formula & space group & method & result \\
\hline
F6 Mg2 Zn1 & P-3m1 & r²SCAN & V/N 11.2 Å³/atom \\
F6 Ge1 Li1 Tl1 & P312 & r²SCAN & E$_{g}$ (r2SCAN, no SOC) 5.47 eV \\
Sr6RhGa2 & P-62m & r²SCAN & V/N 34.1 Å³/atom \\
LaNiZn2 & R3m & r²SCAN & ρλ product along the least favorable axis 25.8 ×10⁻¹⁶ Ω m² \\